Calculated properties

crystal  symmetry  method  remark  heat of formation [eV per atom]
Ti6SiC2N2  C2/m  PET-MAD-S 1.6 (machine-learned potential)  -  -1.1
ZnTeMoO6  P21212  rVV10  -  -1.7
Ca2La2Pd2CuAg  Cm  PET-OMat-S (machine-learned potential)  -  -0.5
Sc5Si2Te2  Cmce  PBEsol  -  -1.0
Ta8Ir  I4/mmm  PBEsol  -  -0.2
Pd2SnP  Pnma  HSE06  doubtful: it includes the strain energy of another functional's geometry  -0.5
Bi5SbSe2Te7  Cm  PET-OMat-S+D3(BJ) (machine-learned potential)  -  -0.3
Pt6AuCu5  Immm  r2SCAN  -  -0.1